- Ni2W (P6/mmm), (10-10) surface plane, thickness t = 7.0 Å: DFT (PBEsol) mean distance to the nearest neighbour 2.379 Å, distance between the film's outermost nuclei 5.803 Å, shortest distance between two atoms 2.303 Å
- Li6NCl3 (P-3m1), (11-20) surface, 3.6 Å film: DFT-LDA calculated smallest direct gap 1.259 eV
- ZrHfCTe (P-3m1): MACE-MPA-0 (machine-learned potential) shear modulus (Hill average) 87.20 GPa, Young's modulus (Hill average) 220.8 GPa, elastic constant C11 250.7 GPa, elastic constant C12 90.97 GPa, elastic constant C13 112.7 GPa, elastic constant C33 290.3 GPa
- Pb3S2Se (C2/c), Se-site I (I_Se), site fraction 1/6: r2SCAN meta-GGA lattice constant a 7.469 Å, lattice constant b 12.89 Å, lattice constant c 7.454 Å, mean distance from the doped site to its 6 nearest neighbours 3.296 Å, change in volume per atom 1.675 %
- Sn3TiS7Te (P3m1): rVV10 density of states within about 0.4 eV of the Fermi level 0.359 states/eV per atom
- PtNiAl2 (I-4m2): r2SCAN meta-GGA lattice constant a 3.615 Å, lattice constant c 8.084 Å
- MnCs2Cl6 (Fm-3m), (110) surface plane, thickness t = 14.3 Å: vdW-DF2 electron affinity 5.69 eV
- Al3Au4 (I4/mmm), (110) surface plane, thickness t = 7.3 Å: r2SCAN meta-GGA work function 4.70 eV
- CoSc (Pm-3m), (110) surface plane, thickness t = 10.9 Å: HSE03 calculated band gap 0.00 eV; vs lab value: bulk CoSc (CsCl type, Pm-3m): band gap = 0 eV (a metal, no gap)
- RuPdSrGe2 (I-4m2): DFT (PBEsol) lowest optical phonon at the zone centre (negative if imaginary) 122.7 cm⁻¹
- TaNb2VO8 (Imm2), (010) surface plane, thickness t = 3.4 Å: MACE-MPA-0 (machine-learned potential) (remark: not the ground state) surface energy 0.88 J/m²
- BiIrBa2N (P4/mmm), Ir-site Pt (Pt_Ir), site fraction 1/6: r2SCAN meta-GGA density of states within about 0.4 eV of the Fermi level 0.321 states/eV per atom
- Ca6LiNa2N3Se3 (C2/m): HSE06 hybrid DFT calculated band gap 1.79 eV
- In4Al3N7 (I-4m2), C substituting for N (site 3 of 4), 7.14% C: DFT-LDA calculated widest gap near the Fermi level 0.592 eV, calculated gap between filled and empty levels 0.000 eV
- Fe2YBSi (I4mm), neutral Fe vacancy (V_Fe), cell size N_atoms = 25: DFT (PBEsol) (remark: doubtful: it relaxed to a cell whose proportions differ from the given one's by over 8%) density of states within about 0.4 eV of the Fermi level 0.867 states/eV per atom, spin polarisation near the Fermi level -16.84 %, net spin moment of the cell 3.136 μB, largest spin moment on one atom 0.661 μB
- Ga2Zr2Ti (P4/mbm): r2SCAN meta-GGA magnetic moment 0.44 μB per atom